With r²SCAN+rVV10 with HSE06 band edges, we obtain for GaTe/HfSSe bilayer an E_c(GaTe) - E_c(HfSSe) of 1.195 eV.